DFT results

| Crystal | Space group | System | Theory | Cleavage energy [J/m2] |
|---|---|---|---|---|
| hexagonal NbTe2 | P6_3/mmc, hexagonal | ultrathin sheet, 3 layers | r²SCAN+D3(BJ) | 0.51 |
| monoclinic NbSnS4 | C2/m, monoclinic | ultrathin sheet, 2 layers | r²SCAN+D3(BJ) | 0.37 |
| HgI2 | I41/amd | sheet, 1 layer | r²SCAN+D3(BJ) | 0.23 |
| monoclinic Bi2Sb3GaTe9 | Cm, monoclinic | ultrathin sheet, 2 layers | r²SCAN+D3(BJ) | 0.33 |